DFT results

Within r²SCAN+rVV10, C16H20AuN4NaO4S6 [P-1] is found to have an electron mass (at 16° from the normal to the ac plane) of 0.72 m_e and an electron mass (at 3° from [10−1]) of 5.7 m_e.